Simulation summary

* Mn2HgTe3 (I-4m2), spins ferromagnetic: GGA-PBEsol volume 31.6 Å³/atom
* zinc-blende indium antimonide (No. 216), -1% [110] uniaxial strain: GGA-PBE density 5.402 g/cm³, mean distance to the nearest neighbour 2.866 Å, shortest distance from Sb to its first shell of neighbours 2.866 Å, longest distance from Sb to its first shell of neighbours 2.872 Å, mean transverse strain 0.277 %; vs expt.: unstrained InSb (cubic, F-43m): density = 5.775 g/cm³ (300 K)
* WTiCN (No. 156): HSE largest spin moment on one atom 0.788 μB
* SnGe7Te8 (Cm): optB88-vdW mean electron mass 0.31 m_e